DFT results

At the DFT-r2SCAN level, a Pb$_2$P$_3$O$_{10}$(11$\bar{1}$) slab (Cm, monoclinic) shows a surface formation energy of 0.48 J m⁻².

At the DFT-r2SCAN level, the (100) surface of Nb5C2 (C2/c) shows a surface formation energy of 2.54 J m⁻².

At the DFT-r2SCAN level, a cubic Laves phase ZrNi$_2$(100) slab (no spin) shows a surface formation energy of 2.05 J m⁻².

According to DFT-r2SCAN, a beta-Y$_2$Si$_2$O$_7$(20$\bar{1}$) slab has a surface formation energy of 1.24 J m⁻².

At the DFT-r2SCAN level, a pyrochlore Y$_2$Ti$_2$O$_7$(110) slab shows a surface formation energy of 1.11 J m⁻².

At the DFT-r2SCAN level, the (102) surface of Ba8Ta7TcO16N8 (P4mm) shows a surface formation energy of 1.31 J m⁻².

According to DFT-r2SCAN, a Bi$_8$CuAl$_7$(BO$_3$)$_{16}$(100) slab (P1, triclinic) has a surface formation energy of 0.94 J m⁻².

According to DFT-r2SCAN, a Sr$_{17}$Cu$_{18}$AgP$_{18}$(11$\bar{1}$) slab (C2, monoclinic) has a surface formation energy of 0.99 J m⁻².

At the DFT-r2SCAN level, the (221) surface of L12 AgAu3 (Pm-3m) shows a surface formation energy of 1.01 J m⁻².

According to DFT-r2SCAN, a RuRh$_{16}$Pt$_7$(111) slab (Cm, monoclinic) has a surface formation energy of 2.51 J m⁻².

According to DFT-r2SCAN, an ε-Cu$_3$Sn(021) slab (Pmmn, orthorhombic) has a surface formation energy of 0.94 J m⁻².

At the DFT-r2SCAN level, the (100) surface of Fe6AlGe (P4/mmm) shows a surface formation energy of 2.08 J m⁻².